## ZrAu₂Al in P6₃/mmc
PBEsol results
elastic constant C33: 246.4 GPa
elastic constant C44: 60.45 GPa
Poisson's ratio (Hill average): 0.334
longitudinal speed of sound in a polycrystal: 4.415 km/s
transverse speed of sound in a polycrystal: 2.202 km/s
elastic Debye temperature: 280.1 K

## Ru3CoNiAl5 in P4mm
PBEsol results
elastic constant C33: 338.0 GPa
elastic constant C44: 125.2 GPa
Poisson's ratio (Hill average): 0.265
longitudinal speed of sound in a polycrystal: 6.918 km/s
transverse speed of sound in a polycrystal: 3.915 km/s
elastic Debye temperature: 557.5 K

## Sc3PdGa5 in P-62m
HSE06 results
elastic constant C33: 187.7 GPa
elastic constant C44: 89.48 GPa
Poisson's ratio (Hill average): 0.213

## Rh₃Sn in Fmmm
PBEsol results
remark: doubtful: it relaxed to a cell whose proportions differ from the given one's by over 8%
elastic constant C33: 330.6 GPa
elastic constant C44: 113.3 GPa
Poisson's ratio (Hill average): 0.327
longitudinal speed of sound in a polycrystal: 5.451 km/s
transverse speed of sound in a polycrystal: 2.767 km/s
elastic Debye temperature: 375.4 K

## Ta₅Mo₂ in R-3m
HSE06 results
elastic constant C33: 373.4 GPa
elastic constant C44: 84.69 GPa
Poisson's ratio (Hill average): 0.335

## NiAuAgIn₂ in P3m1
PBEsol results
elastic constant C33: 173.6 GPa
elastic constant C44: 33.95 GPa
Poisson's ratio (Hill average): 0.389
longitudinal speed of sound in a polycrystal: 3.618 km/s
transverse speed of sound in a polycrystal: 1.544 km/s
elastic Debye temperature: 196.1 K

## Re₃CdGe₂ in P6/mmm
HSE06 results
elastic constant C33: 350.7 GPa
elastic constant C44: 59.49 GPa
Poisson's ratio (Hill average): 0.304
longitudinal speed of sound in a polycrystal: 5.067 km/s
transverse speed of sound in a polycrystal: 2.689 km/s
elastic Debye temperature: 343.0 K

## NiZnAl₄ in I4₁/amd
PBEsol results
elastic constant C33: 169.9 GPa
elastic constant C44: 62.59 GPa
Poisson's ratio (Hill average): 0.272
longitudinal speed of sound in a polycrystal: 6.507 km/s
transverse speed of sound in a polycrystal: 3.644 km/s
elastic Debye temperature: 479.9 K

## Zr₃Ir₂RhAl₃ in P-62m
PBEsol results
elastic constant C33: 173.6 GPa
elastic constant C44: 88.81 GPa
Poisson's ratio (Hill average): 0.380
longitudinal speed of sound in a polycrystal: 5.035 km/s
transverse speed of sound in a polycrystal: 2.218 km/s
elastic Debye temperature: 290.1 K

## CaNi₄Ga₆ in P-6m2
r2SCAN results
elastic constant C33: 196.3 GPa
elastic constant C44: 51.60 GPa
Poisson's ratio (Hill average): 0.317
longitudinal speed of sound in a polycrystal: 5.074 km/s
transverse speed of sound in a polycrystal: 2.629 km/s
elastic Debye temperature: 358.0 K

## BaPtPdAl₂ in Cmme
PBEsol results
remark: doubtful: it relaxed to a cell whose proportions differ from the given one's by over 8%
elastic constant C33: 117.5 GPa
elastic constant C44: 29.70 GPa
Poisson's ratio (Hill average): 0.390
longitudinal speed of sound in a polycrystal: 3.812 km/s
transverse speed of sound in a polycrystal: 1.617 km/s
elastic Debye temperature: 198.9 K

## Tl2ZnSiTe4 in I-42m
PBEsol results
elastic constant C33: 66.75 GPa
elastic constant C44: 17.02 GPa
Poisson's ratio (Hill average): 0.276
longitudinal speed of sound in a polycrystal: 2.601 km/s
transverse speed of sound in a polycrystal: 1.448 km/s
elastic Debye temperature: 156.0 K